1. WMn₂Si (Ama2, no. 40): PBEsol+SOC density of electronic states g(E) within roughly 0.4 eV on either side of the Fermi level 1.068 states/eV per atom, ΔH_mix relative to Mn₃Si (Pm-3n) and W₃Si (Pm-3n) 35.39 meV/atom
2. CaRhGeSi2 (I4mm): HSEsol density of electronic states g(E) within roughly 0.2 eV on either side of the Fermi level 0.300 states/eV per atom, single-crystal elastic constant C11 95.96 GPa, single-crystal elastic constant C12 133.2 GPa, single-crystal elastic constant C13 94.17 GPa, single-crystal elastic constant C33 185.5 GPa, single-crystal elastic constant C44 42.87 GPa
3. KAs₄O₆I (P6/mmm, no. 191): r²SCAN (remark: without LO-TO splitting) highest Γ-point phonon frequency 795 1/cm
4. ScCsTe₂ (R-3m, no. 166): vdW-DF volume 37.8 Å³ per atom